According to DFT (r2SCAN), LaNb₂Ga₄ (space group I4/mmm, No. 139) has an ε_2^inter(3 eV) of 19 and an ε_2^inter(5 eV) of 9.2. According to r²SCAN+rVV10, Rb₄OCl (space group C2/c, No. 15) has a heat of formation of -1.27 eV atom⁻¹.